Computed values

the reaction HI* → H* + I* on Ir(111) precovered with 1.9 (Cp) per nm² (cell cross-section 1.61 nm^2) was studied in r2SCAN+rVV10//rev-vdW-DF2 (remark: the same calculation in rev-vdW-DF2 missed its lab check on clean surfaces' barriers; the layer has a lower arrangement that the search missed; counts from the reactant's rearranged layer; the top may be too high, as its layer is in a higher form than the reactant's; any barrier to entering the layer is left out; the saddle is mainly another motion than the bond's breaking), where its E_TS − E(gas-phase reactant) equals -0.42 eV.

Within rev-vdW-DF2, loss of the acetylacetonate ligand from Rh(acac)(CO)₂* to give Rh(CO)₂* + acac* on Rh(111) bearing 11.4 preadsorbed Al per nm² (1.57 nm² cell, acac: acetylacetonate) (remark: this method missed its lab check on clean surfaces' barriers; the layer has a lower arrangement that the search missed; the barrier may be far too high, as the path may not begin at the reactant's lowest pose; the surface itself rearranges; the layer rearranges into a higher form than its reference, and a lower one may exist; the search may have missed a lower arrangement of the layer) is found to have an E_TS − E(gas-phase reactant) of -3.69 eV.

Within r2SCAN+rVV10//rev-vdW-DF2, the reaction N2H4* → 2 NH2* on Mo(321) precovered with 3.6 N(CH3)2 per nm² (1.11 nm² cell) (remark: the same calculation in rev-vdW-DF2 missed its lab check on clean surfaces' barriers; any barrier to entering the layer is left out) is found to have an E_TS − E(gas-phase reactant) of -0.82 eV.

Within optB88-vdW//rev-vdW-DF2, HCHO* → HCO* + H* on Ru(0001) at a DMBD precoverage of 1.3 nm⁻² (1.59 nm² cell, dmbd: 2,3-dimethylbutadiene) (remark: the same calculation in rev-vdW-DF2 missed its lab check on clean surfaces' barriers; any barrier to entering the layer is left out) is found to have an E_TS − E(gas-phase reactant) of -1.22 eV.